Simulation summary

Ge1 Ti3 (Pm-3n, cubic), Zn replacing Ge (Zn_Ge), 1/8 substitution / r2SCAN meta-GGA / substitutional energy: 1.2 eV
chalcopyrite AgInS2, Si replacing In (Si_In), 1/8 substitution / r2SCAN+D3(BJ) / substitutional energy: 1.3 eV
delafossite AgAlO2 (R-3m), Co substituting for Al, 1 in 16 / DFT-LDA (remark: doubtful: it includes the strain energy of another functional's geometry) / substitutional energy: 4.9 eV
monoclinic wolframite ScNbO4, Al replacing Sc (Al_Sc), 1/4 substitution / TM (remark: doubtful: it includes the strain energy of another functional's geometry) / substitutional energy: 1.9 eV
As3 In1 Pd4 Sr2 (C222, orthorhombic), Pt replacing Pd (Pt_Pd) (site 1 of 3), 1/12 substitution / DFT-LDA (remark: doubtful: it includes the strain energy of another functional's geometry) / substitutional energy: 0.2 eV
ordered Hf0.5Ti0.5Pd2Al (P-6m2, hexagonal), Si replacing Al (Si_Al), 1/8 substitution / PET-OMat-S (machine-learned potential) / substitutional energy: 0.3 eV
Al1 Nb1 O6 Sr2 (Fm-3m, cubic), Ir replacing Nb (Ir_Nb), 1/4 substitution / DFT (PBEsol) / substitutional energy: 8.2 eV
As1 Ga3 N1 P1 (Cm, monoclinic), Sb replacing As (Sb_As) (site 1 of 2), 1/6 substitution / MACE-MPA-0 (machine-learned potential) / substitutional energy: 0.7 eV
In1 Ni3 (P63/mmc, hexagonal), Rh replacing In (Rh_In), 1/6 substitution / BLYP (remark: doubtful: it includes the strain energy of another functional's geometry) / substitutional energy: 0.3 eV
orthorhombic perovskite CdSnO3, Ge replacing Sn (Ge_Sn), 1/8 substitution / mBEEF (remark: doubtful: it includes the strain energy of another functional's geometry) / substitutional energy: 0.6 eV
Al1 As5 Ga6 P2 (Cm, monoclinic), Se replacing P (Se_P) (next to 1 Al and 3 Ga), 1/6 substitution / PET-OMat-S (machine-learned potential) / substitutional energy: -0.1 eV
Mg2 Mo3 O8 (P63mc, hexagonal), W replacing Mo (W_Mo), 1/6 substitution / DFT (PBEsol) (remark: doubtful: this method may have relaxed the cell to another structure than the given one) / substitutional energy: 0.0 eV
Y1 Zn9 Zr2 (C2/m, monoclinic), Sc replacing Zr (Sc_Zr), 1/6 substitution / BLYP (remark: doubtful: it includes the strain energy of another functional's geometry) / substitutional energy: -0.2 eV
stannite-type Cu2HgSiTe4, In replacing Cu (In_Cu), 1/8 substitution / r2SCAN+rVV10 (remark: doubtful) / substitutional energy: 1.2 eV
NaSe2 (I-42d), Mg substituting for Na (site 1 of 2), 1 in 16 / r2SCAN meta-GGA (remark: doubtful) / substitutional energy: 0.3 eV
primitive tetragonal YRh4B4, Al replacing B (Al_B), 1/16 substitution / r2SCAN meta-GGA / substitutional energy: -0.3 eV
In3PAsSb (Pm), Te substituting for As (site 1 of 2), 1 in 4 / PET-OMat-S+D3(BJ) (machine-learned potential) / substitutional energy: 0.0 eV
orthorhombic BaGe2, La replacing Ba (La_Ba) (9-fold site), 1/16 substitution / r2SCAN meta-GGA / substitutional energy: 0.4 eV
beta-MoGe2 (I4/mmm, tetragonal), Ag replacing Ge (Ag_Ge), 1/18 substitution / r2SCAN meta-GGA / substitutional energy: 2.0 eV
MnRhCoGe (F-43m), Pt substituting for Rh, 1 in 8 / r2SCAN meta-GGA / substitutional energy: 0.1 eV
M-type GdTaO4 (C2/c, monoclinic), La replacing Gd (La_Gd), 1/4 substitution / DFT (PBEsol) / substitutional energy: 0.1 eV
Ru1 Sn2 (I4/mcm, tetragonal), Pd replacing Ru (Pd_Ru), 1/8 substitution / PET-OMat-S (machine-learned potential) / substitutional energy: -0.8 eV
C5 Cr2 Ta2 Ti1 (R3m, rhombohedral), Nb replacing Ti (Nb_Ti), 1/4 substitution / SevenNet-l3i5 (machine-learned potential) (remark: not the ground state) / substitutional energy: 1.0 eV
Hf2Ge (I4/mcm), Fe substituting for Ge, 1 in 8 / r2SCAN+rVV10 / substitutional energy: 3.1 eV
N1 Ti2 (P-3m1, trigonal), O replacing N (O_N), 1/9 substitution / r2SCAN meta-GGA / substitutional energy: -1.7 eV
Co8 Ru1 S8 (I4/mmm, tetragonal), Se replacing S (Se_S) (4-fold site), 1/16 substitution / PET-OMat-S (machine-learned potential) / substitutional energy: 0.6 eV
trigonal GeSb4Te7, Ir replacing Ge (Ir_Ge), 1/4 substitution / rVV10 / substitutional energy: 1.1 eV
Al3 Ga3 P5 Sb1 (P3m1, trigonal), Si replacing Al (Si_Al) (site 1 of 3), 1/9 substitution / HSE06 hybrid DFT / substitutional energy: 2.2 eV
Ca2 Ge4 Ir1 Rh1 (Amm2, orthorhombic), Bi replacing Ge (Bi_Ge) (next to 1 Ge, 2 Ir and 1 Rh), 1/16 substitution / DFT (PBEsol) / substitutional energy: 0.8 eV
Ga3AlAs2Sb2 (C2), Pb substituting for Ga (site 2 of 2), 1 in 12 / r2SCAN+rVV10+SOC (remark: doubtful: it includes the strain energy of another functional's geometry) / substitutional energy: 1.6 eV
Al2 As4 Sr3 (C2/c, monoclinic), Ga replacing Al (Ga_Al), 1/8 substitution / r2SCAN meta-GGA / substitutional energy: 0.5 eV
chalcopyrite AgAlSe2 (I-42d, tetragonal), Sc replacing Al (Sc_Al), 1/10 substitution / HSE06 hybrid DFT / substitutional energy: -1.5 eV